Co<sub>6</sub>LiZnGa<sub>4</sub> (I4/mmm, No. 139) was studied in r2SCAN, where its density of states within about 0.4 eV of the Fermi level equals 0.645 states/eV per atom, its shear modulus (Hill average) equals 98.33 GPa, its Young's modulus (Hill average) equals 248.2 GPa, its energy of mixing from Co3ZnGa2 and Co3LiGa2 in the P4/mmm structure equals -3.357 meV/atom, its Poisson's ratio (Hill average) equals 0.262 and its longitudinal speed of sound in a polycrystal equals 5.951 km/s.
Within HSE06, a thin (11-20)-oriented layer of LaY<sub>4</sub>Al<sub>2</sub> (~8 Å thick, indexed on the ordered crystal's axes, outermost Al replaced by In) is found to have a computed band gap of 0.0 eV.
Within r2SCAN+D3(BJ)+SOC, Cd<sub>2</sub>SnSiAs<sub>4</sub> (I-42m, No. 121) is found to have a density of states within about 0.4 eV of the Fermi level of 0.113 states/eV per atom.
In<sub>4</sub>GeS<sub>3</sub> (I4/mmm, No. 139) was studied in PBEsol, where its formation energy equals -0.4 eV per atom.
ThPtIn (P-62m, No. 189) was studied in PET-OMat-S (machine-learned potential), where its volume equals 24 Å³ per atom.
Within PBEsol, Ca<sub>3</sub>MgIn (Cmcm, No. 63) is found to have a density of states within about 0.2 eV of the Fermi level of 0.572 states/eV per atom, a shear modulus (Hill average) of 18.35 GPa, a Young's modulus (Hill average) of 45.14 GPa, a Poisson's ratio (Hill average) of 0.230, a longitudinal speed of sound in a polycrystal of 4.317 km/s and a transverse speed of sound in a polycrystal of 2.556 km/s.
Neutral antisite In on the Sc sublattice in Sc<sub>2</sub>InAl<sub>3</sub>N<sub>6</sub> (P-3m1, No. 164) (48-site supercell, all Δμ = 0 relative to the elemental phases) was studied in HSE06 (remark: doubtful: it includes the strain energy of another functional's geometry), where its formation energy equals 5.0 eV.
a TiGe(001) slab (Cmcm, No. 63) (9.2 Å thick) was studied in HSE06, where its density of states within about 0.2 eV of the Fermi level equals 0.197 states/eV per atom.
Within PBEsol, a Hf<sub>2</sub>NiC(001) slab (Cmcm, No. 63) (5.1 Å thick) is found to have a density of states within about 0.2 eV of the Fermi level of 0.695 states/eV per atom.
Within LDA, a MgZr<sub>2</sub>Ir<sub>3</sub>(110) slab (P4/mmm, No. 123) (9.3 Å thick) (remark: doubtful: it includes the strain energy of another functional's geometry) is found to have a surface energy of 2.0 J/m².
Within r2SCAN, a neutral Sc vacancy (site 4 of 5) in YSc5InN7 (Cm) (28-atom cell, from the pure elements) is found to have a formation energy of 10.0 eV.
Within HISS, tantalum(II) oxide (TaO) (Pm-3m, No. 221) is found to have a density of states within about 0.2 eV of the Fermi level of 0.151 states/eV per atom.
a Fe<sub>6</sub>AlSi<sub>5</sub>(001) slab (Immm, No. 71) (17.5 Å thick) was studied in PET-OMat-S (machine-learned potential), where its surface energy equals 1.9 J/m².
Within optB88-vdW, ScGeBiTe<sub>4</sub> (R3m, No. 160) (remark: doubtful: it includes the strain energy of another functional's geometry) is found to have a formation energy of -0.6 eV per atom.
Within r2SCAN, a thin (001)-oriented layer of Ag<sub>4</sub>Cu (t<sub>film</sub> ≈ 11 Å, surface ∥ parent {103}_tet) is found to have a work function of 4.2 eV.
A (100) slab of trititanium aluminide (Ti<sub>3</sub>Al) (I4/mmm, No. 139) (5.9 Å thick) was studied in PBEsol, where its surface energy equals 2.0 J/m².
Within r2SCAN, a CdHgSSe(11-20) slab (P3m1, No. 156) (6.4 Å thick) is found to have a surface energy of 0.3 J/m².
A W-on-Mo substitution (site 1 of 3) in Mo<sub>3</sub>VS<sub>3</sub>Te<sub>5</sub> (P1, No. 1) (site fraction 1/6) was studied in mBEEF, where its density of states within about 0.4 eV of the Fermi level equals 0.306 states/eV per atom.
A Mg-on-Pd substitution in CsCl-type PdAl (site fraction 1/16) was studied in SOGGA11, where its density of states within about 0.4 eV of the Fermi level equals 0.327 states/eV per atom.
Within r2SCAN+D3(BJ)-ATM, a neutral missing Ta atom in a sheet of TaOI<sub>2</sub> (32-atom host supercell) is found to have a work function of 5.1 eV.
Within LDA, a neutral missing O atom (next to 2 Si) in GeSiO<sub>4</sub> (P222<sub>1</sub>, No. 17) (24-atom host supercell) is found to have a computed widest gap near the Fermi level of 3.947 eV and a computed gap between filled and empty levels of 3.947 eV.
Within mBEEF, a ZrPtPdIn(110) slab (F-43m, No. 216) (6.9 Å thick) is found to have a work function of 4.2 eV.
A vanadium-on-Mn substitution in TaMnCo<sub>2</sub> (Fm-3m, No. 225) (site fraction 1/8) was studied in PBEsol, where its substitution energy equals 0.3 eV.
Within PBEsol, Ga substituting for Fe in FeCo2Ni (P4/mmm) (1 in 8) is found to have a substitution energy of -0.6 eV.
Within SevenNet-l3i5 (machine-learned potential), MnCo<sub>5</sub>Zn<sub>2</sub> (I4/mmm, No. 139) is found to have a volume of 12 Å³ per atom.
Within PBEsol, a Mo-on-Ti substitution in n = 2 Ruddlesden–Popper Sr<sub>3</sub>Ti<sub>2</sub>O<sub>7</sub> (site fraction 1/4) is found to have a lattice constant a of 3.902 Å, a lattice constant c of 20.35 Å, a mean distance from the doped site to its 6 nearest neighbours of 1.966 Å and a change in volume per atom of 1.055 %.
A Pb-on-Ir substitution in TaIrSi (Pnma, No. 62) (site fraction 1/8) was studied in HSE06, where its density of states within about 0.4 eV of the Fermi level equals 0.299 states/eV per atom.
Within HSE12, Li<sub>4</sub>Al<sub>3</sub>GaSe<sub>8</sub> (I-4m2, No. 119) is found to have a computed band gap of 3.0 eV.
Within PBEsol, an Au-on-Pd substitution in RuPdP (F-43m, No. 216) (site fraction 1/8) is found to have a substitution energy of 1.3 eV.
a Pt<sub>2</sub>Ag<sub>3</sub>(101) slab (I4/mmm, No. 139) (8.3 Å thick) was studied in HSE06 (remark: doubtful: it includes the strain energy of another functional's geometry), where its surface energy equals 1.1 J/m².
ZrPtPd<sub>2</sub> (P4/mmm, No. 123) was studied in r2SCAN (remark: doubtful: the average over energy may be far from the value at the Fermi level itself, and can even change the other way), where its density of states within about 0.4 eV of the Fermi level equals 0.458 states/eV per atom.
HgZn<sub>4</sub>Te<sub>5</sub> (I-4m2, No. 119) was studied in PET-MAD-S 1.6+D3(BJ) (machine-learned potential), where its formation energy equals -0.5 eV per atom.